DFT results

[PBEsol] Zn5CoO6 (P3m1): a-axis length = 3.223 Å, length of lattice vector c = 15.70 Å, ρ_calc = 5.668 g/cm3, avg. NN distance r_NN = 1.965 Å